Simulation summary

r²SCAN run on VNiTaS₄ (space group Imma) finished: sizes of spin moments (with spin-orbit coupling, Ni) = 0.61 μB, sizes of spin moments (with spin-orbit coupling, V) = 1.90 μB, net spin moment (with spin-orbit coupling) = 1.70 μB per formula unit
r²SCAN run on AgCu₂Y₂ (space group Cmmm) finished: mean Bader basin volume (Y) = 16.5 Å³, mean Bader basin volume (Cu) = 19.6 Å³, mean Bader basin volume (Ag) = 29.5 Å³
r²SCAN run on Zr7Co2Se2 (space group Imm2) finished: magnetic moment = 0.00 μB per atom
r²SCAN run on Pd8Cu2Si (space group C2/m) finished: nearest neighbours (Pd–Si) = 2.31 Å, nearest neighbours (Pd–Cu) = 2.55 Å